Calculated properties

| Compound | Symmetry | Method | Result |
|---|---|---|---|
| Mn<sub>3</sub>SbO<sub>8</sub> | P6<sub>3</sub>mc | r2SCAN+U | field gradient Vzz (Mn) 2.53 ×10²¹ V/m²; field gradient's asymmetry (Mn) 0.67; quadrupole coupling size (Mn) 20.2 MHz; highest NQR line (Mn) 5.65 MHz; field gradient Vzz (Sb) -4.96 ×10²¹ V/m²; field gradient's asymmetry (Sb) 0.00 |
| Sc5Co6Al | Cmmm | r²SCAN | field gradient Vzz (Al) 0.41 ×10²¹ V/m²; field gradient's asymmetry (Al) 0.46; quadrupole coupling size (Al) 1.44 MHz; highest NQR line (Al) 0.415 MHz |
| Pt<sub>2</sub>Ni<sub>6</sub>LaCaB<sub>2</sub> | P6/mmm | r²SCAN | field gradient Vzz (Ca) 5.59 ×10²¹ V/m²; field gradient's asymmetry (Ca) 0.00; quadrupole coupling size (Ca) 5.51 MHz; highest NQR line (Ca) 1.18 MHz; field gradient Vzz (La) 26.8 ×10²¹ V/m²; field gradient's asymmetry (La) 0.00 |
| TlPt<sub>4</sub>Sr | F-43m | r²SCAN | field gradient Vzz (Sr) 0.00 ×10²¹ V/m²; field gradient Vzz (Tl) 0.00 ×10²¹ V/m² |
| K2Y2NpSe6 | C2/m | r2SCAN+rVV10 | field gradient Vzz (K) -1.27 ×10²¹ V/m²; field gradient's asymmetry (K) 0.06; quadrupole coupling size (K) 1.85 MHz; highest NQR line (K) 0.925 MHz; field gradient Vzz (Y) 1.36 ×10²¹ V/m²; field gradient's asymmetry (Y) 0.26 |
| C<sub>22</sub>H<sub>30</sub>NiS<sub>4</sub> | P-1 | r2SCAN+rVV10 | field gradient Vzz (Ni) -16.5 ×10²¹ V/m²; field gradient's asymmetry (Ni) 0.28; quadrupole coupling size (Ni) 64.8 MHz; highest NQR line (Ni) 32.8 MHz |
| TiNi5Ga2 | I4/mmm | r²SCAN | field gradient Vzz (Ti) 0.15 ×10²¹ V/m²; field gradient's asymmetry (Ti) 0.00; quadrupole coupling size (Ti) 0.889 MHz; highest NQR line (Ti) 0.190 MHz; field gradient Vzz (Ga) -3.99 ×10²¹ V/m²; field gradient's asymmetry (Ga) 0.00 |
| Ga<sub>4</sub>Ir<sub>3</sub>MgCa<sub>2</sub> | P-4m2 | r²SCAN | field gradient Vzz (Ca) 2.15 ×10²¹ V/m²; field gradient's asymmetry (Ca) 0.03; quadrupole coupling size (Ca) 2.12 MHz; highest NQR line (Ca) 0.454 MHz; field gradient Vzz (Mg) 1.42 ×10²¹ V/m²; field gradient's asymmetry (Mg) 0.00 |
| Bi<sub>3</sub>RhSr<sub>3</sub> | C2/m | r2SCAN+rVV10 | field gradient Vzz (Rh) 3.12 ×10²¹ V/m²; field gradient's asymmetry (Rh) 0.74 |
| takedaite (calcium orthoborate) | - | r²SCAN | field gradient Vzz (Ca) 3.52 ×10²¹ V/m²; field gradient's asymmetry (Ca) 0.19; quadrupole coupling size (Ca) 3.47 MHz; highest NQR line (Ca) 0.741 MHz; field gradient Vzz (B) 2.72 ×10²¹ V/m²; field gradient's asymmetry (B) 0.00 |
| Zn<sub>2</sub>Pd<sub>2</sub>MgSr | P-3m1 | r²SCAN | field gradient Vzz (Sr) -4.03 ×10²¹ V/m²; field gradient's asymmetry (Sr) 0.00; quadrupole coupling size (Sr) 29.7 MHz; highest NQR line (Sr) 4.95 MHz; field gradient Vzz (Mg) 0.87 ×10²¹ V/m²; field gradient's asymmetry (Mg) 0.00 |
| Li2PbSnBr6 | R3 | r2SCAN+rVV10 | field gradient Vzz (Pb) -2.72 ×10²¹ V/m²; field gradient's asymmetry (Pb) 0.00; field gradient Vzz (Sn) -3.15 ×10²¹ V/m²; field gradient's asymmetry (Sn) 0.00 |
| Ga<sub>2</sub>Ca<sub>3</sub>N<sub>4</sub> | C2/c | r²SCAN | field gradient Vzz (Ga) 3.38 ×10²¹ V/m²; field gradient's asymmetry (Ga) 0.48; quadrupole coupling size (Ga) 14.0 MHz; highest NQR line (Ga) 7.26 MHz |
| Rh<sub>4</sub>MgCa<sub>2</sub>P<sub>3</sub> | P-4m2 | r²SCAN | field gradient Vzz (Ca) 1.65 ×10²¹ V/m²; field gradient's asymmetry (Ca) 0.15; quadrupole coupling size (Ca) 1.63 MHz; highest NQR line (Ca) 0.348 MHz; field gradient Vzz (Mg) -0.21 ×10²¹ V/m²; field gradient's asymmetry (Mg) 0.00 |
| GaCu<sub>5</sub>Pt<sub>6</sub> | Immm | r²SCAN | field gradient Vzz (Ga) -2.91 ×10²¹ V/m²; field gradient's asymmetry (Ga) 0.06; quadrupole coupling size (Ga) 12.0 MHz; highest NQR line (Ga) 6.03 MHz |
| Pr<sub>2</sub>BC | C2/m | r2SCAN+rVV10 | field gradient Vzz (B) -2.06 ×10²¹ V/m²; field gradient's asymmetry (B) 0.08; quadrupole coupling size (B) 2.02 MHz; highest NQR line (B) 1.01 MHz; field gradient Vzz (C) -2.34 ×10²¹ V/m²; field gradient's asymmetry (C) 0.01 |
| YLa<sub>3</sub>Rb<sub>4</sub>S<sub>8</sub> | R-3m | r2SCAN+rVV10 | field gradient Vzz (La) 6.76 ×10²¹ V/m²; field gradient's asymmetry (La) 0.23; quadrupole coupling size (La) 33.7 MHz; highest NQR line (La) 7.18 MHz; field gradient Vzz (Y) 2.06 ×10²¹ V/m²; field gradient's asymmetry (Y) 0.00 |
| MgCo<sub>5</sub>P<sub>8</sub>O<sub>28</sub> | P-1 | r2SCAN+U | field gradient Vzz (Mg) -3.23 ×10²¹ V/m²; field gradient's asymmetry (Mg) 0.68; quadrupole coupling size (Mg) 15.5 MHz; highest NQR line (Mg) 4.34 MHz |
| BiTi<sub>2</sub>S | R-3m | r²SCAN | field gradient Vzz (Ti) -0.40 ×10²¹ V/m²; field gradient's asymmetry (Ti) 0.00; quadrupole coupling size (Ti) 2.38 MHz; highest NQR line (Ti) 0.510 MHz; field gradient Vzz (Bi) -31.1 ×10²¹ V/m²; field gradient's asymmetry (Bi) 0.00 |
| GeSi3O8 | P3221 | r²SCAN | field gradient Vzz (Ge) 1.42 ×10²¹ V/m²; field gradient's asymmetry (Ge) 0.54; quadrupole coupling size (Ge) 6.75 MHz; highest NQR line (Ge) 1.10 MHz |
| CoH<sub>10</sub>As<sub>4</sub>O<sub>16</sub> | P-1 | r2SCAN+U+rVV10 | field gradient Vzz (Co) -9.61 ×10²¹ V/m²; field gradient's asymmetry (Co) 0.90; quadrupole coupling size (Co) 97.6 MHz; highest NQR line (Co) 19.1 MHz |
| PtRh<sub>4</sub>La<sub>2</sub>Sb<sub>3</sub> | P-4m2 | r²SCAN | field gradient Vzz (La) 6.27 ×10²¹ V/m²; field gradient's asymmetry (La) 0.05; quadrupole coupling size (La) 31.2 MHz; highest NQR line (La) 6.69 MHz |
| Zn<sub>5</sub>Cu<sub>2</sub>La | Immm | r²SCAN | field gradient Vzz (La) -10.3 ×10²¹ V/m²; field gradient's asymmetry (La) 0.97; quadrupole coupling size (La) 51.4 MHz; highest NQR line (La) 9.91 MHz; field gradient Vzz (Cu) -0.85 ×10²¹ V/m²; field gradient's asymmetry (Cu) 0.28 |
| 6H-perovskite Ir<sub>2</sub>LaBa<sub>3</sub>O<sub>9</sub> | - | r²SCAN | field gradient Vzz (La) -4.62 ×10²¹ V/m²; field gradient's asymmetry (La) 0.19; quadrupole coupling size (La) 23.0 MHz; highest NQR line (La) 4.91 MHz |
| Cu<sub>3</sub>Sc<sub>2</sub> | Fdd2 | r²SCAN | field gradient Vzz (Sc) 0.95 ×10²¹ V/m²; field gradient's asymmetry (Sc) 0.74; quadrupole coupling size (Sc) 5.06 MHz; highest NQR line (Sc) 1.02 MHz |
| Pt<sub>2</sub>Ru | Cmcm | r²SCAN | field gradient Vzz (Ru) -1.13 ×10²¹ V/m²; field gradient's asymmetry (Ru) 0.83; quadrupole coupling size (Ru) 12.5 MHz; highest NQR line (Ru) 3.41 MHz |
| CdPbK<sub>2</sub>F<sub>6</sub> | P2<sub>1</sub>/c | r²SCAN | field gradient Vzz (K) -1.36 ×10²¹ V/m²; field gradient's asymmetry (K) 0.66; quadrupole coupling size (K) 1.98 MHz; highest NQR line (K) 1.06 MHz; field gradient Vzz (Pb) 3.68 ×10²¹ V/m²; field gradient's asymmetry (Pb) 0.59 |
| NbCuS<sub>3</sub> | Cmcm | r²SCAN | field gradient Vzz (Cu) -5.58 ×10²¹ V/m²; field gradient's asymmetry (Cu) 0.43; quadrupole coupling size (Cu) 29.7 MHz; highest NQR line (Cu) 15.3 MHz; field gradient Vzz (Nb) 2.71 ×10²¹ V/m²; field gradient's asymmetry (Nb) 0.66 |
| In<sub>3</sub>Ir<sub>2</sub>RhY<sub>3</sub> | P-62m | r²SCAN | field gradient Vzz (Y) -3.28 ×10²¹ V/m²; field gradient's asymmetry (Y) 0.84; field gradient Vzz (Rh) 5.53 ×10²¹ V/m²; field gradient's asymmetry (Rh) 0.00; field gradient Vzz (In) -2.85 ×10²¹ V/m²; field gradient's asymmetry (In) 0.53 |
| Cd<sub>3</sub>La<sub>4</sub>Li | I4/mmm | r²SCAN | field gradient Vzz (Li) -0.01 ×10²¹ V/m²; field gradient Vzz (La) -2.42 ×10²¹ V/m²; field gradient's asymmetry (La) 0.93; quadrupole coupling size (La) 12.1 MHz; highest NQR line (La) 2.34 MHz |
| ZnGdTlSe<sub>3</sub> | Cmcm | r2SCAN+rVV10 | field gradient Vzz (Zn) -3.50 ×10²¹ V/m²; field gradient's asymmetry (Zn) 0.24; quadrupole coupling size (Zn) 10.3 MHz; highest NQR line (Zn) 3.07 MHz |
| CaCm<sub>2</sub>Te<sub>4</sub> | P2/m | r2SCAN+rVV10 | field gradient Vzz (Ca) -1.02 ×10²¹ V/m²; field gradient's asymmetry (Ca) 0.09; quadrupole coupling size (Ca) 1.00 MHz; highest NQR line (Ca) 0.215 MHz |